RPBE//rev-vdW-DF2 run on the reaction CH2CHC* → CHCHC* + H* on Co/Si-terminated CoSi(100) (remark: the saddle is mainly another motion than the bond's breaking) finished: activation barrier from the adsorbed reactant = 0.95 eV